RPBE run on unsaturated bond on a Ga atom bonded to three N atoms, close to the interface of SiO2 on the polar faces of Al0.25Ga0.75N, 0.6 Å into the Al0.25Ga0.75N from interface 1, the metal face, (0001), of Al0.25Ga0.75N against SiO2, total charge 0, reaction: among the atoms of Ga• + HF, a step that breaks F-H and forms Al-F and O-H (remark: one path at one site in one model; an end point may not be fully relaxed; the path dips below its end; not checked against measurements) finished: E_FS relative to neutral DB + HF(g) = -1.00 eV